DFT results

Compound & Space group & Case & Method & Result \\
\hline
GeSiC & P3m1, no. 156 & (11-20)-oriented surface, 8.2 Å thick & DFT-PBEsol & surface energy 1.11 J/m² \\
KTlI$_2$ & P4/mmm, no. 123 & (110)-oriented surface, 6.1 Å thick & DFT-PBE & mean distance to the nearest neighbour 3.497 Å; distance between the film's outermost nuclei 3.059 Å; shortest distance between two atoms 3.448 Å \\
Ni$_4$Mn$_3$Al & Im-3m, no. 229 & neutral vacancy on the Ni sublattice (V$_\text{Ni}$), 32-site supercell & DFT-PBEsol & density of states within about 0.4 eV of the Fermi level 0.731 states/eV per atom; spin polarisation near the Fermi level -26.34 %; net spin moment of the cell 50.78 μB; largest spin moment on one atom 3.374 μB \\
vacancy-ordered double perovskite rubidium chloroplatinate & - & Rb-site Cs (Cs$_\text{Rb}$), 1 in every 8 substituted & PBE0@PBE & calculated widest gap near the Fermi level 4.040 eV; calculated gap between filled and empty levels 4.040 eV \\